Calculated properties

| crystal | case | theory | remark | gallium-71 quadrupolar coupling C_Q [MHz] | asymmetry η_Q of the quadrupole coupling tensor |
|---|---|---|---|---|---|
| InGaZnO4 (amorphous, low density, 5.24 g/cm³) | Ga atom (bonded to 4 O; 3.27 Å from the defect) at interstitial H (charge +1; as a hydroxyl; nearest metals Ga at 2.4 Å, Zn at 2.4 Å, In at 3.1 Å, Ga at 3.3 Å and Ga at 3.3 Å) | DFT (r2SCAN) | such values missed their lab check; a learned potential made the glass | -18.3 | 0.70 |